We ran PET-MAD-S 1.6 (machine-learned potential) on Cu2Ag5In3 [Pm] (at 3 GPa) and found that its volume is 17.7 Å^3/atom.